Computed values

Task: estimate the r²SCAN+rVV10 result for the reaction Ta(NMe2)5 → Ta(NMe2)4* + NMe2* (Ta(NMe2)5 = pentakis(dimethylamido)tantalum) at a full inhibitor layer of acetylacetone (enol) (bound by Hacac → C5H7O2* + ½ H2; 2.7 per nm²), less one molecule per cell, on bare W(110) (1.48 nm² cell).
Answer: Bader charge on the reacting W atom in the transition state 0.24 e, Bader charge on the reacting Ta atom in the transition state 2.53 e and Bader charge on the reacting N atom in the transition state -1.14 e